Calculated properties

Compound & System & Theory & Remark & NQCC C_Q for ¹⁷O [MHz] \\
\hline
low-density a-InGaZnO₄ (ρ = 4.75 g/cm³) & O atom (bonded to 2 Ga and 1 Zn; 3.10 Å from the defect) at interstitial H (charge -1; as a hydroxyl; nearest metals Ga at 2.4 Å, Zn at 2.6 Å, In at 2.6 Å, Ga at 3.0 Å and Ga at 3.1 Å) & HSE06 on r2SCAN geometries & such values missed their lab check; a learned potential made the glass; metals trap two of the electrons, and in HSE06 such forms are almost never as stable as charge +1; includes a lasting rearrangement of the glass; the sign means little, as η is near 1 & -5.30 \\